## GaAl2P3 (space group P3m1), +2% uniaxial strain along [0001]
rSCAN results
energy difference ΔE with respect to the unstrained lattice: 4.062 meV/atom
σ (uniaxial, tension positive): 3.241 GPa

## Al3 As2 P1 (space group No. 44), (001) in-plane biaxial strain of -1.5%
GFN1-xTB (tight binding) results
energy difference ΔE with respect to the unstrained lattice: 2.784 meV/atom
mean in-plane stress σ∥ (positive = tensile): -1.413 GPa

## Cd4 Ge1 O8 Sn1 (space group No. 12), (010) in-plane biaxial strain of +1.5%
r²SCAN results
energy difference ΔE with respect to the unstrained lattice: 3.838 meV/atom
mean in-plane stress σ∥ (positive = tensile): 3.092 GPa

## wolframite-type gallium tantalate, -1% uniaxial deformation along [100]
r²SCAN results
energy difference ΔE with respect to the unstrained lattice: 0.691 meV/atom
σ (uniaxial, tension positive): -2.070 GPa

## rhombohedral BTO, (101̄0) in-plane biaxial strain of +1%
rigid-ion Morse (force field) results
remark: doubtful
energy difference ΔE with respect to the unstrained lattice: 2.441 meV/atom
mean in-plane stress σ∥ (positive = tensile): 3.018 GPa

## Cd1 Mg1 O3 Zn1 (space group No. 156), +1.5% uniaxial deformation along [11̄00]
r2SCAN-L results
energy difference ΔE with respect to the unstrained lattice: 0.821 meV/atom
σ (uniaxial, tension positive): 1.375 GPa

## tantala (space group No. 12), (100) in-plane biaxial strain of -1%
r2SCAN+D3(BJ)-ATM+SOC results
energy difference ΔE with respect to the unstrained lattice: 1.758 meV/atom
mean in-plane stress σ∥ (positive = tensile): -1.676 GPa

## As1 Ga2 In2 P2 Sb1 (space group No. 3), +2% biaxial (100) strain at constant perpendicular cell length
r²SCAN results
energy difference ΔE with respect to the unstrained lattice: 8.920 meV/atom
mean in-plane stress σ∥ (positive = tensile): 2.661 GPa

## As1 Ba1 F1 (space group No. 63), (001) in-plane biaxial strain of -1%
HSEsol+SOC results
energy difference ΔE with respect to the unstrained lattice: 1.594 meV/atom
mean in-plane stress σ∥ (positive = tensile): -1.172 GPa

## ε-bismuth(III) oxide (space group No. 56), (100) in-plane biaxial strain of +1.5%
r²SCAN results
energy difference ΔE with respect to the unstrained lattice: 2.275 meV/atom
mean in-plane stress σ∥ (positive = tensile): 1.301 GPa

## Al8 As3 P4 Sb1 (space group No. 156), uniaxial strain ∥ [112̄0]: -2.25%, transverse dimensions constant
SevenNet-0 (machine-learned potential) results
energy difference ΔE with respect to the unstrained lattice: 4.288 meV/atom
σ (uniaxial, tension positive): -2.680 GPa

## Co2 Nb1 Si2 Ta1 (space group No. 115), (001) in-plane biaxial strain of -1.5%
WC results
energy difference ΔE with respect to the unstrained lattice: 8.446 meV/atom
mean in-plane stress σ∥ (positive = tensile): -6.288 GPa

## B1 Cl2 K1 O3 Zn2 (space group No. 155), (0001) in-plane biaxial strain of +1.5%
LDA results
energy difference ΔE with respect to the unstrained lattice: 3.199 meV/atom
mean in-plane stress σ∥ (positive = tensile): 1.749 GPa

## magnesium selenide (space group No. 160), +2% uniaxial deformation along [11̄00]
revTPSS results
energy difference ΔE with respect to the unstrained lattice: 1.448 meV/atom
σ (uniaxial, tension positive): 0.891 GPa

## Ga3AlPSb3 (space group Cm), +1% biaxial strain in the (010) plane
PET-OMat-S (machine-learned potential) results
energy difference ΔE with respect to the unstrained lattice: 1.810 meV/atom
mean in-plane stress σ∥ (positive = tensile): 1.051 GPa

## Mg2Zn2S3Te (space group Amm2), -3.6% uniaxial strain along [010]
r²SCAN results
energy difference ΔE with respect to the unstrained lattice: 6.962 meV/atom
σ (uniaxial, tension positive): -2.686 GPa

## Ga2 In1 P3 (space group No. 36), (100) in-plane biaxial strain of +1.2%
GFN1-xTB (tight binding) results
energy difference ΔE with respect to the unstrained lattice: 2.922 meV/atom
mean in-plane stress σ∥ (positive = tensile): 1.673 GPa

## Ag1 F6 Fr2 Ga1 (space group No. 225), (111) in-plane biaxial strain of -1.5%
r2SCAN+D3(BJ)-ATM results
energy difference ΔE with respect to the unstrained lattice: 1.915 meV/atom
mean in-plane stress σ∥ (positive = tensile): -1.174 GPa

## ordered Si₀.₅Ge₀.₂₅Sn₀.₂₅ (space group No. 160), +2.4% biaxial (0001) strain at constant perpendicular cell length
GFN1-xTB (tight binding) results
energy difference ΔE with respect to the unstrained lattice: 12.96 meV/atom
mean in-plane stress σ∥ (positive = tensile): 3.282 GPa

## Al1 Ga1 S1 Se1 (space group No. 156), -3% biaxial (0001) strain at constant perpendicular cell length
PBEsol+D3(BJ) results
energy difference ΔE with respect to the unstrained lattice: 18.77 meV/atom
mean in-plane stress σ∥ (positive = tensile): -4.755 GPa

## hexagonal cadmium selenide, +1.5% uniaxial deformation along [112̄0]
MS-B86bl results
energy difference ΔE with respect to the unstrained lattice: 0.764 meV/atom
σ (uniaxial, tension positive): 0.656 GPa

## Sb2 Si1 Zn1 (space group No. 122), (100) in-plane biaxial strain of +0.5%
r²SCAN results
energy difference ΔE with respect to the unstrained lattice: 0.403 meV/atom
mean in-plane stress σ∥ (positive = tensile): 0.465 GPa

## Br2 F4 Ge1 Rb2 (space group No. 139), (100) in-plane biaxial strain of +0.75%
PET-MAD-S 1.6+D3(BJ) (machine-learned potential) results
energy difference ΔE with respect to the unstrained lattice: 0.321 meV/atom
mean in-plane stress σ∥ (positive = tensile): 0.284 GPa

## Cd4ZnSTe4 (space group R3m), -0.5% biaxial strain in the (11-20) plane
LDA results
energy difference ΔE with respect to the unstrained lattice: 0.393 meV/atom
mean in-plane stress σ∥ (positive = tensile): -0.407 GPa